Calculated properties

CaCu9Cd2 (space group P4/mbm, tetragonal), r²SCAN geometry / r2SCAN + Boltzmann transport with a constant relaxation time (remark: this method missed its lab check on Hall coefficients for a constant mean free path) / ordinary weak-field Hall coefficient at 295 K (negative if electron-like) (field along a): -1.11 ×10⁻¹⁰ m³/C / ordinary weak-field Hall coefficient at 295 K (negative if electron-like) (field along c): -1.89 ×10⁻¹⁰ m³/C / ordinary weak-field Hall coefficient at 295 K (negative if electron-like) (averaged over directions): -1.37 ×10⁻¹⁰ m³/C